DFT results

Cs2PbF6 in Fm-3m
functional: r²SCAN
formation energy: -2.63 eV/atom

LaAg₅ in F-43m
functional: PET-OMAD-S (machine-learned potential)
formation energy: -0.17 eV/atom

V10NbW in C2/m, Immm order
functional: PBEsol
volume: 13.6 Å³/atom

Sb₅P, nanosheet
functional: PBEsol
mean distance to the nearest neighbour: 2.707 Å
height between the outermost atoms: 3.162 Å
lattice constant a: 4.164 Å
lattice constant b: 13.87 Å
mean distance from the Sb site to its 3 nearest neighbours: 2.822 Å

Ca₆In₂O in Fm-3m, +2% biaxial strain in the (110) plane, other dimensions held
functional: r²SCAN
mean distance to the nearest neighbour: 2.674 Å
shortest distance from Ca to its first shell of neighbours: 2.428 Å
longest distance from Ca to its first shell of neighbours: 2.444 Å

Hg₂MgSSe₂ in P-3m1
functional: PBEsol
density: 7.969 g/cm³
mean distance to the nearest neighbour: 2.740 Å
lattice constant a: 3.930 Å
lattice constant c: 9.587 Å
mean distance from the Hg site to its 6 nearest neighbours: 2.797 Å

VHf₃S₄Te₄ in P3m1
functional: LDA
magnetic moment: 0.09 μB/atom

NaCl3 in R-3m, -0.5% uniaxial strain along [1-100]
functional: PBEsol
volume: 29.2 Å³/atom

ludlockite PbFe₄As₁₀O₂₂
functional: LDA
remark: not the ground state
calculated band gap: 0.00 eV

TaPtCu₂ in Pmmn
functional: EAM (force field)
lowest optical phonon at the zone centre (negative if imaginary): 70.34 cm⁻¹

TiSn₃Se₈, nanosheet, +0.75% uniaxial strain in its plane, at right angles to a shortest lattice vector
functional: HSE06
calculated smallest direct gap: 1.238 eV
energy relative to the unstrained cell: 0.435 meV/atom
uniaxial stress, positive in tension: 0.458 N/m

RuPd₃Ir₂Si₃ in Amm2
functional: rVV10
remark: doubtful: it includes the strain energy of another functional's geometry
formation energy: -0.39 eV/atom